First-principles data

formula; space group; system; functional; remark; result
Cr5P4I4; P3m1; Te substituting for I (3-fold site), 1 in 8; DFT-r2SCAN; -; "electronic density of states near the Fermi level (within about 0.4 eV) 0.267 states/eV per atom; spin polarization ratio near the Fermi energy 60.09 %; net magnetic moment of the simulation cell (spin only) 26.36 μ_B; highest spin magnetic moment among all atomic sites 2.752 μ_B"
ScYLa₂O₆; #6; -; DFT-r2SCAN; doubtful; hole effective mass (harmonic mean over directions) 2.695 m₀
Bi₂Sb₆SeS₅Te₆; #6; -; r²SCAN+D4; doubtful: it includes the strain energy of another functional's geometry; ΔHf -0.24 eV atom⁻¹
Ga₄InPSb₄; #8; (0 1 0) surface plane, 6.4 Å thick; DFT-PBEsol; -; electron affinity (EA) 4.65 eV
MgCdCl4; -; neutral Cl vacancy (next to 1 Cd and 2 Mg) in a sheet, 24-atom cell; DFT-PBEsol; -; "geometric thickness (center to center of the outermost atoms) 3.064 angstrom; mean radial displacement of the defect's first coordination shell (positive outward) 0.003 angstrom; maximum change in position of a host atom 0.507 angstrom"
InAl₃BP₅; #8; -; DFT-r2SCAN; -; "ρ 3.093 g/cm³; average distance from each atom to its closest neighbor 2.235 angstrom; unit-cell edge length a 12.61 angstrom; b 3.765 angstrom; length of lattice vector c 9.332 angstrom; lattice parameter β (conventional cell) 118.8 °"
HfZrO₄; #115; Y dopant on a Zr site (Y_Zr), 25% Y substitution; DFT-PBE; -; "unit-cell edge length a 3.652 angstrom; length of lattice vector c 5.247 angstrom; mean dopant-site bond length (CN = 4) 2.276 angstrom; ΔV/V (per-atom volumes) 1.959 %"
Ti5NiBSi2; Amm2; -; MS2; doubtful: it includes the strain energy of another functional's geometry; ΔHf -0.57 eV atom⁻¹